How well do first-principles methods describe monoclinic RuP4?

Density
- calculated, GGA-PBE: 4.78 g/cm³
- calculated, r²SCAN: 4.82 g/cm³
- calculated, HSE: 4.895 g/cm³
- calculated, r2SCAN+rVV10: 4.85 g/cm³
- calculated, GGA-PBEsol: 4.922 g/cm³
- measured: 4.86 g/cm³ (r (CdP4 type), 298 K, X-ray density)

Band gap
- calculated, GGA-PBEsol: 0.65 eV
- calculated, GGA-PBE: 0.72 eV
- calculated, GW (G0W0@r2SCAN): 1.05 eV
- calculated, GLLB-SC: 1.08 eV
- calculated, LAK: 1.29 eV
- calculated, r²SCAN: 0.95 eV
- calculated, HSEsol: 1.47 eV
- calculated, r2SCAN+rVV10: 0.94 eV
- calculated, PW91: 0.78 eV
- calculated, EV93: 0.82 eV
- calculated, DFT-LDA: 0.62 eV
- calculated, HSE06@PBE: 1.35 eV
- calculated, evGW0@PBEsol: 0.97 eV
- calculated, HSE: 1.49 eV
- measured: 0.38 eV (r, CdP4 type, powder, 300 to 500 K, thermal gap, twice the resistivity activation energy, resistivity vs temperature)